Computed values

[PBEsol] Al1 Hf1 Nb1 O6 [P-31c, No. 163]: static dielectric constant ε_0 = 38.8